According to DFT (r2SCAN), NbFeCoGa (space group F-43m) has a relative change in magnetic moment per unit volumetric strain, (dM/M)/(dV/V) of 2.15 and a bulk modulus −V(∂P/∂V) of 176 GPa.
According to r²SCAN+rVV10, Rb2HgCl4 (space group P2_1/m) has a Rb 4p orbital occupancy per atom of 6.0, a Rb 4p-band center vs. VBM (occupied states) of -8.83 eV, a Hg 5d orbital occupancy per atom of 10, a Hg 5d-band center vs. VBM (occupied states) of -5.29 eV, a Cl 3p orbital occupancy per atom of 5.7 and a Cl 3p-band center vs. VBM (occupied states) of -1.23 eV.